First-principles data

compound & space group & case & functional & result \\
\hline
Ni$_2$MnHg & Fm$\bar{3}$m & - & GGA-PBE & net magnetic moment μ 1.15 μB/atom \\
Ca$_2$CrO$_4$ & I4/mmm & under biaxial strain of -1.5% in the (001) plane & MACE-MPA-0 (machine-learned potential) & mean atomic volume 12.0 Å³ per atom \\